r2SCAN gives an O atom (bonded to 1 In and 3 Zn at 1.88 to 2.15 Å) in amorphous indium gallium zinc oxide with an atomic ratio of In:Ga:Zn = 1:2:1 (quenched, defect-free, sample ID 2) (remark: such values missed their lab check; a learned potential made the glass; the sign means little, as η is near 1) a quadrupole coupling C_Q of ¹⁷O of -1.76 MHz and a field-gradient asymmetry η of 0.90. ωB97M-V/SMD//B3LYP-D4 gives the breaking of the silicon-silicon bond in Si(OH)3-SiH2OH (a molecular model of silicon) by the OH⁻ ion in water (3 additional explicit water molecules, 1 M etchant, associative mechanism) (remark: this method missed its lab check; the change with temperature is unreliable) a Gibbs energy barrier at 80 °C (largest rise from the reactants or any minimum reached first) of 46.1 kJ/mol and a log10 of the Eyring rate per bond in s⁻¹ (80 °C, 1 mol/L of etchant) of 6.0. scalar-relativistic LDA predicts that the Mn + Te system (two neutral atoms in free space) (collision: head-on, energy: CM frame, electronic state: lowest found) (remark: not checked against measurements) has a distance of closest approach (at 1000 eV) of 0.615 Å and a distance of closest approach (at 3000 eV) of 0.4393 Å. r2SCAN gives an O atom (bonded to 1 In, 1 Ga and 1 Zn; 3.40 Å from the defect) at an O vacancy (charge 0; the missing O was bonded to 2 In, 1 Ga and 1 Zn; nearest metals Ga at 1.4 Å, Zn at 1.6 Å, In at 2.5 Å, In at 2.9 Å and Ga at 3.1 Å) in low-density a-InGaZnO4 (ρ = 5.53 g/cm³) (remark: not checked against measurements; a learned potential made the glass; with the core hole its sign may differ) an initial-state O 1s binding-energy shift (relative to its element's mean in the defect-free film) of 0.08 eV and an initial-state O 1s binding-energy shift (relative to the same atom without the defect) of -0.17 eV. rev-vdW-DF2 gives CH3CH2OH adsorbed on Mo(110) precovered with 10.7 F per nm² (1.12 nm² cell) (remark: this method missed its lab check on clean surfaces; the layer has a lower arrangement that the search missed) an adsorption energy (negative if bound) of -1.27 eV and a change in adsorption energy from the clean surface (positive if weaker) of -0.34 eV. r²SCAN + SOC gives ScAu4 (#87) (r2SCAN lattice parameters and atomic positions) a ballistic conductance per area (across the (001) plane) of 0.405 ×10¹⁵ S/m², a ballistic conductance per area (across the (100) plane) of 0.414 ×10¹⁵ S/m², a ballistic conductance per area (across the (110) plane) of 0.423 ×10¹⁵ S/m², a ballistic conductance per area (across the (101) plane) of 0.432 ×10¹⁵ S/m² and a ballistic conductance per area (across the (111) plane) of 0.441 ×10¹⁵ S/m². LAK + Boltzmann transport with a constant mean free path predicts that PtSn4 (#68) (DFT-r2SCAN optimised structure, c0 < a0 < b0) (remark: the same calculation in r2SCAN missed its lab check; a component's sign depends on the scattering that is assumed) has an ordinary weak-field Hall coefficient at 295 K (negative if electron-like) (field along a) of -3.03 ×10⁻¹⁰ m³/C, an ordinary weak-field Hall coefficient at 295 K (negative if electron-like) (field along b) of 12.3 ×10⁻¹⁰ m³/C, an ordinary weak-field Hall coefficient at 295 K (negative if electron-like) (field along c) of 6.73 ×10⁻¹⁰ m³/C and an ordinary weak-field Hall coefficient at 295 K (negative if electron-like) (averaged over directions) of 5.33 ×10⁻¹⁰ m³/C. PBEsol on r²SCAN geometries gives one impact of a neutral 4 eV Xe atom on Pt(111) without adsorbates (incident axis tilted 45° from the surface normal, two top-layer Pt atoms 0.44 and 1.89 Å off axis, slab T = 0 K, at the time step of largest force on the projectile) (remark: not checked against measurements; one trajectory, not a mean) a potential energy (relative to the slab at rest and the projectile far away) of 0.93 eV. r²SCAN+rVV10 gives wurtzite-type GaN with lutetium substituted on 8.33% of the cation sites ((0001) film, 0% biaxial strain, one Ga44Lu4N48 SQS) an effective coordination number of Ga of 4.0, a mean bond length of Ga of 1.951 Å, an effective coordination number of Lu of 4.0, a mean bond length of Lu of 2.145 Å, an effective coordination number of N of 3.9 and a mean bond length of N of 1.959 Å. HSE06 on r²SCAN+rVV10 geometries gives Gd in place of Hf paired with a vacancy of O at the 180° domain wall on (010) in polar orthorhombic (Pca21) HfO2 (with the tetragonal pattern reversed and the polar layers in register, which is locally Pbca, charge +1, defect at (0, 0, 0) and (0.25, -0.25, 0.25) of the non-polar parent's cell, 3-fold O site, one defect per 53 Å² of wall) (remark: not checked against measurements; uncorrected for its images' field, which can attract the wall) a binding energy to the wall (positive if they attract) of 0.038 eV and a size of its energy difference between the two domains of 0.000 eV. ωB97X-V gives the transition state of the gas-phase ligand exchange Ru(acac)2(CO)2 + SiH2Cl2 → Ru(acac)Cl(CO)2 + SiH2ClOC(CH3)(CHC(CH3)(O)) (singlet path; acac: acetylacetonate) a Ru-O distance (breaking bond) of 2.12 Å, a Ru-O Mayer bond order (breaking bond) of 0.47, a Si-Cl distance (breaking bond) of 2.31 Å, a Si-Cl Mayer bond order (breaking bond) of 0.72, a Ru-Cl distance (forming bond) of 3.08 Å and a Ru-Cl Mayer bond order (forming bond) of 0.24. HSE06-D3(BJ)//r²SCAN+rVV10 predicts that the reaction Si-H* + SiCl4 → Si-SiCl3* + HCl on 2×1-reconstructed Si(100) with both atoms of each dimer terminated by one H apiece (1.18 nm² supercell) (remark: not checked against measurements; other bonds change too) has a reaction energy (from the separated reactants to the adsorbed products) of -0.04 eV, a reaction energy (from the separated reactants to the separated products) of 0.18 eV and a desorption energy of the gaseous product of 0.21 eV. r²SCAN + T-matrix and Boltzmann transport gives a H(O) center in monoclinic hafnium oxide (#14) (O site with CN = 3, q = +1, defect conc. 1E20/cm3, excl. free-carrier scattering) (remark: this method missed its lab check on dopants that give free carriers; the defect's scattering is probably a little low; the host's anharmonic force constants fit less well than usual) a mean phonon-defect scattering rate from the force-constant change alone (1.5 THz) of 1.2 ns⁻¹, a mean phonon-defect scattering rate from the force-constant change alone (2 THz) of 4.5 ns⁻¹, a mean phonon-defect scattering rate from the force-constant change alone (3 THz) of 18 ns⁻¹, a mean phonon-defect scattering rate from the force-constant change alone (4 THz) of 26 ns⁻¹, a mean phonon-defect scattering rate from the force-constant change alone (6 THz) of 55 ns⁻¹ and a mean phonon-defect scattering rate from the force-constant change alone (8 THz) of 81 ns⁻¹. optB88-vdW//rev-vdW-DF2 predicts that the reaction Co(Cp)* → Co(cyclo[CCHCHCHCH])* + H* on Co(0001) (remark: this method puts whole depositions too far uphill) has a reaction energy (each species adsorbed separately) of 0.28 eV. LAK ΔSCF on r²SCAN geometries gives an O atom (bonded to 4 Hf at 2.19 to 2.32 Å; 3.4 Å from the defect's centre; 4.9 Å into the amorphous HfO2 from the electrode's outer plane) at N on O's site (2.1 Å into the amorphous HfO2 from the electrode's outer plane) in a stack of amorphous HfO2 layer between (001)-oriented TiN electrodes with an additional 5.2 oxygen atoms per square nanometre (remark: atoms' shifts narrowly missed their lab check; one small model of the interface; the stack has a lower, rebuilt form; the shift's zero is unsure by a few tenths of an eV) a core-level O 1s binding-energy shift (relative to the mean line 3 to 5.5 Å from the metal in the amorphous HfO2 without the defect) of 0.03 eV. transition-state theory on rev-vdW-DF2//r²SCAN+rVV10 gives the reaction Hf(OtBu)4 → C16H35HfO4* + H* (by C-H scission; Hf(OtBu)4 = tetrakis(tert-butoxo)hafnium) at a full inhibitor layer of ethanol (bound by EtOH → C2H5O* + ½ H2; 5.7 per nm²) on clean (0001) facet of Ru (1.57 nm² supercell, gas pressure 10 Pa) (remark: not checked against measurements; assumes that the H is carried off; the inhibitors move aside, over an unknown barrier; with estimated vibrations) a log10 of the net rate per site in s⁻¹, ignoring competing reactions (150 °C) of -19.6, a log10 of the net rate per site in s⁻¹, ignoring competing reactions (250 °C) of -17.0 and a log10 of the net rate per site in s⁻¹, ignoring competing reactions (350 °C) of -15.1.